DFT results

Compound  Symmetry  System  Method  Remark  Result
zinc-blende GeSi  F-43m  Hf on Si's site  G0W0@r2SCAN + r2SCAN relaxation energies  spin-orbit coupling matters here, and is left out; less sure for a partly filled d or f shell; a charge may not be stable; not converged with the cell's size; not checked against measurements  trap level E_t − E_v (+1/0) -0.04 eV
Mo dissolved interstitially in amorphous silicon nitride SiN:H with 20% H  -  averaged over the lowest-energy site in each cell  DD-PBE0 on r2SCAN geometries  not checked against measurements; the glass is a bond-switching model; this method may prefer other sites  trap level E_t − E_v (+1/0) 3.44 eV
free-standing hexagonal BN monolayer with one N atom replaced by Ge  -  -  r2SCAN+rVV10  such values missed their lab check  trap level E_t − E_v (+1/0) 0.22 eV; ε(+1/0) − E_vac -5.82 eV; trap level E_t − E_v (0/−1) 2.73 eV; ε(0/-1) − E_vac -3.31 eV
monoclinic ordered Sc0.125Al0.875N  Cm  As incorporated on the N sublattice (As_N), alloy with ordered site occupancy, 2a crystallographic site with 4 adjacent aluminum atoms, 1.94 Å away on average  DD-RSH-CAM  an unsure finite-size correction  trap level E_t − E_v (+6/+1) 1.12 eV; trap depth E_c − E_t (+6/+1) 4.90 eV
AlAs (aluminium arsenide)  -  Au incorporated on the Al sublattice (Au_Al)  HSE06  spin-orbit coupling matters here, and is left out; less sure for a partly filled d or f shell  trap level E_t − E_v (+1/0) 0.21 eV; trap depth E_c − E_t (+1/0) 1.87 eV; trap level E_t − E_v (0/−1) 0.81 eV; trap depth E_c − E_t (0/−1) 1.28 eV; trap level E_t − E_v (−1/−2) 1.36 eV; trap depth E_c − E_t (−1/−2) 0.73 eV
baddeleyite (zirconium oxide)  -  Al incorporated on the Zr sublattice (Al_Zr), net magnetization 1 μB (q = 0), 0 μB (q = -1)  DD-r2SCAN  the same atoms are lower as another defect  trap level E_t − E_v (0/−1) 1.39 eV; trap depth E_c − E_t (0/−1) 4.62 eV
one excess Sn atom in methyl-terminated silicate glass (SiCOH) having 2 methyl groups per 3 Si atoms  -  averaged over the lowest-energy site in each cell  HSE06 on r2SCAN geometries  not checked against measurements; the glass is a bond-switching model  trap level E_t − E_v (+2/+1) 2.53 eV; trap level E_t − E_v (+1/0) 3.47 eV
β-trisilicon tetranitride  P63/m  In incorporated on the Si sublattice (In_Si)  HSE06  a lower state may be missing; the host's gap may be too narrow; not checked against measurements  trap level E_t − E_v (0/−1) 0.63 eV; trap depth E_c − E_t (0/−1) 5.13 eV